Calculated properties

Calculations on an In atom (bonded to 5 O; 3.43 Å from the defect) at an O vacancy holding one H (charge +1; as H on metal; the missing O was bonded to 3 In; nearest metals In at 2.0 Å, In at 2.3 Å, In at 3.4 Å, In at 3.6 Å and In at 3.8 Å) in a-InZnO (In:Zn = 2:1) with HSE06 on r2SCAN geometries (remark: such values missed their lab check, which had only other elements; a learned potential made the glass) yield a quadrupole coupling C_Q of ¹¹⁵In of 126 MHz.
With DFT-r2SCAN, we obtain for an In atom (bonded to 6 O; 3.81 Å from the defect) at an O vacancy holding two H (charge 0; as two H on metals; the missing O was bonded to 2 In, 1 Ga and 1 Zn; nearest metals Zn at 1.7 Å, Ga at 2.0 Å, In at 2.8 Å, In at 2.8 Å and In at 3.2 Å) in amorphous oxide with a metal composition of In:Ga:Zn = 3:2:1 (remark: such values missed their lab check, which had only other elements; a learned potential made the glass; includes a lasting rearrangement of the glass) a quadrupole coupling C_Q of ¹¹⁵In of 254 MHz and a field-gradient asymmetry η of 0.45.
Calculations on an In atom (bonded to 6 O at 2.14 to 2.26 Å) in amorphous oxide with a metal composition of In:Ga:Zn = 4:1:1 (defect-free, quenched sample 5) with DFT-r2SCAN (remark: such values missed their lab check, which had only other elements; a learned potential made the glass; the sign means little, as η is near 1) yield a quadrupole coupling C_Q of ¹¹⁵In of 127 MHz and a field-gradient asymmetry η of 0.94.
Calculations on an In atom (bonded to 6 O; 2.40 Å from the defect) at interstitial H (charge +1; as a hydroxyl; nearest metals In at 2.4 Å, In at 2.4 Å, In at 2.7 Å, Ga at 2.7 Å and Ga at 2.9 Å) in a-InGaO (In:Ga = 2:1) with HSE06 on r2SCAN geometries (remark: such values missed their lab check, which had only other elements; a learned potential made the glass) yield a quadrupole coupling C_Q of ¹¹⁵In of 215 MHz.